## monoclinic HfO2 (P21/c), interstitial C, net spin 0 μB at charge +4 and 1 μB at charge +3, in a metastable form at charge +3
r²SCAN results
remark: one charge is never the lowest (negative U); from an extrapolated curve; such barriers missed their lab check, and real ones can be far lower
classical capture barrier from the configuration-coordinate curves (electron capture at charge +4): 0.00 eV
Marcus capture barrier (electron capture at charge +4): 0.00 eV